Computed values

| Compound | Symmetry | Method | Density of electronic states at εF [per eV per atom] |
|---|---|---|---|
| Sc3ZnAl3Ge2 | P-62m | r²SCAN | 0.48 |
| SrPd₄Au₈ | I4/mmm, no. 139 | r²SCAN | 0.34 |
| La₈Sb₄Te₃ | C2/m, no. 12 | r2SCAN+rVV10 | 0.54 |
| Mg2IrB6 | Pbam | r²SCAN | 0.041 |
| YPd2Zn | P63/mmc | r²SCAN | 0.43 |
| BaIrO₂ | Cmcm, no. 63 | r²SCAN | 0.23 |
| LaHf₅ | P-62m, no. 189 | r²SCAN | 0.86 |
| Y₅MgSe₆ | C2/m, no. 12 | r²SCAN | 0.40 |
| Ni2Al | Pnma | r²SCAN | 0.57 |
| Ba₂Pt₆InAl | R-3m, no. 166 | r²SCAN | 0.19 |
| Ta₄SiSb₂ | I4/mcm, no. 140 | r²SCAN | 0.59 |
| Hf₄NiIr₃ | I4/mmm, no. 139 | r²SCAN | 0.74 |
| Sr2AuZn3Ge4 | P-4m2 | r²SCAN | 0.29 |
| La₂Zn₇Sn | P-4m2, no. 115 | r²SCAN | 0.41 |
| ScRhIrZn | F-43m, no. 216 | r²SCAN | 0.45 |
| Ti₃Fe₂₀B₆ | Fm-3m, no. 225 | r²SCAN | 0.66 |
| Ni₄Cu₅ | I4/mmm, no. 139 | r²SCAN | 0.84 |
| Ti₁₀CoSnSb₄ | I422, no. 97 | r²SCAN | 0.73 |
| CaCu5-type ThFe₅ | - | r²SCAN | 0.70 |
| Rb₁₀Au₄S | R-3m, no. 166 | r²SCAN | 0.59 |
| TiTaNbPd | F-43m, no. 216 | r²SCAN | 0.48 |
| Ag8CuF6 | P-1 | r²SCAN | 0.14 |
| ZrCuGa | Imm2 | r²SCAN | 0.54 |
| MgRhAu2 | P4/mmm | r²SCAN | 0.52 |